Computed values

Within RPBE, the NiPtPb₃(100) surface (Pnma) (remark: relaxed again to a volume 9% larger than its try's) is found to have an E_ads(H) from RPBE of -0.06 eV. MgH₂ (P3̄m1) was studied in r2SCAN+rVV10, where its self-trapped hole (STH) binding energy equals 0.55 eV and its self-trapped hole level depth equals 3.72 eV. KAs (P2₁2₁2₁) was studied in r2SCAN meta-GGA, where its calculated bandgap equals 1.0 eV. V13O31 (P-6) was studied in r2SCAN+D4, where its B_0 equals 47 GPa. Within r2SCAN meta-GGA, Cu₁₈MnIn₉Ga₇HfO₃₆ (P3m1) (remark: the magnetic order is undecided) is found to have a highest magnetic moment on any atom of 4.25 μ_B, a net magnetization of 0.06 T and a magnetic energy difference ΔE = E_other − E_FM (lowest-energy other order) of 0.0 meV per magnetic atom. Within r2SCAN meta-GGA, the Mo₃NiGe₃Si(101̄4) surface (R3) (spin polarisation off) is found to have a specific surface energy of 1.8 J m-2. Within HSE06 hybrid DFT, Rb₆K₁₂Tm₅AgV₁₂O₄₈ (C2/m) (remark: 4f levels left out) is found to have a calculated bandgap of 1.8 eV. Within HSE06 with spin-orbit coupling where it matters, averaged at 300 K, over all directions, InAlP2 (P-4m2) is found to have an average hole effective mass (HSE06) of 0.51 m_0. Nb₃Ga (P4/mmm) was studied in r2SCAN meta-GGA, where its calculated density equals 8.39 g/cm³, its energy above the convex hull of competing phases equals 72 meV atom⁻¹, its cohesion energy equals 5.74 eV per atom and its DOS at E_F equals 0.68 per eV per atom. Within HSE06 hybrid DFT, Tl₂Hf₂O₅ (P1̄) is found to have a calculated bandgap of 2.3 eV. Ag₃Zn (Pm3̄m) was studied in r2SCAN meta-GGA, where its V/N equals 16 A^3/atom. CsHf12In3Bi3 (P-3m1) was studied in r2SCAN+rVV10, where its heat of formation equals -0.3 eV per atom. Within r2SCAN, harmonic, GaAsO4 (Pna21) is found to have a lowest optical phonon frequency ω_opt(Γ) in r2SCAN (< 0 if imaginary) of 52 cm-1, a frequency of the top phonon branch at Γ at the r2SCAN level, ignoring LO-TO splitting of 956 cm-1, a r2SCAN minimum phonon frequency ω_min over cell-doubling modes (< 0 if imaginary) of 27 cm-1, a phonon ω_min (r2SCAN, negative if imaginary, else 0) of 0 cm-1, a highest frequency in the r²SCAN phonon dispersion of 962 cm-1 and a r²SCAN mean phonon frequency of 418 cm-1. Sc₃Ti₂Ge₃ (Cmcm) was studied in r2SCAN meta-GGA, where its heat of formation equals -0.8 eV per atom. the Bi₃ScO₆(101̄1) surface (R3̄) was studied in r2SCAN meta-GGA, where its specific surface energy equals 0.5 J m-2. the Rb₂Na(101̄0) surface (P6₃/mmc) was studied in r2SCAN+rVV10, where its specific surface energy equals 0.1 J m-2. InNb₃O₈ (Cmcm) was studied in r2SCAN meta-GGA, where its calculated density equals 4.65 g/cm³, its energy above the convex hull of competing phases equals 42 meV atom⁻¹ and its cohesion energy equals 6.33 eV per atom. Within r2SCAN+rVV10, K₁₃Sc₂₄S₄₀ (Cm) is found to have a B_0 of 62 GPa. Within r2SCAN+rVV10, against HSE06's band edges, the H interstitial in Sc₂TeI₄ (Im3̄m) is found to have a H⁺ interstitial formation energy at the valence band edge of 0.34 eV. Within r2SCAN, with faces that a learned potential relaxed and DFT didn't, Nb4N5 (I4/m) is found to have a nanoparticle formation energy ΔE_f at a size of 5 nm, using slab models relaxed only with a machine-learned interatomic potential of -1.051 eV per atom. Within r2SCAN meta-GGA, TaSbO₄ (Pnna) is found to have a heat of formation of -2.4 eV per atom. the CaGe₂S₅(010) surface (Cmce) was studied in r2SCAN meta-GGA, where its specific surface energy equals 0.2 J m-2. Ti₅CN₃ (R3̄m) was studied in r2SCAN meta-GGA, where its calculated density equals 5.10 g/cm³, its energy above the convex hull of competing phases equals 84 meV atom⁻¹, its cohesion energy equals 6.59 eV per atom and its DOS at E_F equals 0.55 per eV per atom. Measurements on LaAsO4 (P21/c) find a formation enthalpy of -1556.9 kJ/mol (298 K). Within HSE06 hybrid DFT, monazite-type LaAsO₄ is found to have a heat of formation of -2.5 eV per atom. Ca₄Ni₃O₁₀ (Pbca) was studied in r2SCAN meta-GGA, where its B_0 equals 126 GPa. ordered Sn₀.₅Ge₀.₂₅Si₀.₂₅ (I4̄2d) was studied in HSE06 hybrid DFT, where its calculated minimum direct band gap equals 0.59 eV and its calculated fundamental gap including spin–orbit effects equals 0.46 eV. ZnAlON (P3m1) was studied in r2SCAN meta-GGA, where its heat of formation equals -1.7 eV per atom. Within r2SCAN meta-GGA, the NiPt₂(0001) surface (P3̄m1) (slab: large) is found to have an energy of hydrogen adsorption with the regularized-restored SCAN (r²SCAN) functional of -0.07 eV, an energy of oxygen adsorption with the regularized-restored SCAN (r²SCAN) functional of 2.29 eV and a r²SCAN adsorption energy difference ΔE_H* − ΔE_O* of -2.36 eV. the Hf₃Te₂(001) surface (I4/mmm) was studied in r2SCAN meta-GGA, where its work function equals 4.0 eV. KHg₂GaS₄ (I222) was studied in r2SCAN+rVV10, where its net spin moment equals 0.0 μ_B/atom. Zr₂₃O₄N₂₈ (P4̄3m) (spin polarisation off) was studied in r2SCAN meta-GGA, where its heat of formation equals -2.0 eV per atom. Within DFT (PBEsol), the (11-24) surface of BaCuGe (P63/mmc) is found to have a specific surface energy of 0.8 J m-2.